First-principles data

PBEsol run on Fe3CoPd2 (space group P3m1) (remark: doubtful: the run may have ended in a false, metastable or unconverged electronic or spin state) finished: density of states within about 0.2 eV of the Fermi energy = 1.616 states/eV per atom, spin polarisation near the Fermi level = -9.69 %, largest atomic spin magnetic moment = 2.743 μ_B
PET-OMAD-S (machine-learned potential) run on orthorhombic Cu6GaSn (space group Pmm2, No. 25) finished: volume = 12.9 Å³ per atom
LDA run on tetragonal Sn5SSeTe3 (space group I4mm, No. 107) finished: formation energy from the elements = -0.38 eV atom⁻¹
HSEsol run on rhombohedral CHf3O8 (space group R3m, No. 160) finished: computed bandgap energy = 5.09 eV